DFT results

Q: What does DFT-r2SCAN give for tetragonal thallium indium diselenide (space group I4/mcm, tetragonal) (remark: without LO-TO splitting)?
A: The highest optical phonon frequency at Γ is 232 cm^-1.

Q: What does DFT-r2SCAN give for intermetallic MoRu (space group P4/mmm, tetragonal)?
A: The ρ_calc is 11.22 g/cm3, the E_coh per atom is 5.87 eV/atom and the density of states at the Fermi energy is 1.04 per eV per atom.

Q: What does DFT-HSE06 give for cesium hexafluorovanadate(V) (space group R-3, rhombohedral)?
A: The calculated band gap is 5.20 eV.

Q: What does r2SCAN with the coupling to phonons give for ScGeH (space group Cmcm, orthorhombic)?
A: The r2SCAN Sommerfeld coefficient is 2.39 mJ/(mol K²).